DFT results

compound, space group, functional, remark, formation energy [eV per atom]
MoN2Ti, P3m1, PET-OMat-S (machine-learned potential), -, -0.8
Mo2N4NbZr, P2/m, DFT (PBE), doubtful: it includes the strain energy of another functional's geometry, -0.8
CdMg3N, Pm-3m, SevenNet-0 (machine-learned potential), -, -0.3
Hf2Si4TiV, Pmm2, DFT (PBE), -, -0.4
AuCoSn2, R3, LAK, doubtful: it includes the strain energy of another functional's geometry, 0.2
GeO8Si3, C2, r2SCAN meta-GGA, doubtful: it includes the strain energy of another functional's geometry, -2.6
Cs2Ba3Sr3, R3m, PET-OMat-S (machine-learned potential), -, 0.1
Ga2Na6Zn, R-3m, PET-MAD-S 1.6 (machine-learned potential), -, 0.0